{"formula": "MnHg2F6", "sg": "P-31m", "xc": "r2SCAN+U", "energy of formation [eV per atom]": -2.01}
{"formula": "Co3WB4", "sg": "Pm", "xc": "DFT (r2SCAN)", "energy of formation [eV per atom]": -0.21}
{"formula": "SmSn4Sb3Te2", "sg": "R-3m", "xc": "DFT (r2SCAN)", "energy of formation [eV per atom]": -0.39}
{"formula": "SnBa2", "sg": "Pnma", "xc": "DFT-PBE", "energy of formation [eV per atom]": -0.62}
{"formula": "Ru4SbTe7", "sg": "R3", "xc": "vdW-DF-cx", "energy of formation [eV per atom]": -0.26}
{"formula": "Sr2Sb2C6Se5", "sg": "R-3m", "xc": "r2SCAN+rVV10", "energy of formation [eV per atom]": -0.68}
{"formula": "orthorhombic bismuth metasilicate", "sg": "Cmc21", "xc": "DFT (r2SCAN)", "energy of formation [eV per atom]": -1.99}
{"formula": "PtSe", "sg": "P42/mmc", "xc": "r2SCAN+rVV10", "energy of formation [eV per atom]": -0.33}
{"formula": "MnMgNa3O5", "sg": "Cm", "xc": "DFT (r2SCAN)", "energy of formation [eV per atom]": -1.86}
{"formula": "Ti2CSb2", "sg": "P63/mmc", "xc": "DFT-PBE", "energy of formation [eV per atom]": -0.56}
{"formula": "CrLi2O3", "sg": "P2/c", "xc": "r2SCAN+U", "energy of formation [eV per atom]": -2.20}
{"formula": "metaboric acid (HBO2)", "sg": "Pna21", "xc": "r2SCAN+rVV10", "energy of formation [eV per atom]": -1.99, "experiment": "HBO2 (phase not stated): formation enthalpy -794.25 kJ/mol (298.15 K)"}